Simulation summary

An O atom (bonded to 1 In, 1 Ga and 1 Zn at 1.87 to 2.20 Å) in amorphous InGaZnO4 of low density (4.75 g/cm³) (defect-free, quenched sample 7) was studied in LAK on r²SCAN geometries (remark: such values missed their lab check; a learned potential made the glass), where its quadrupole coupling C_Q of ¹⁷O equals -2.75 MHz.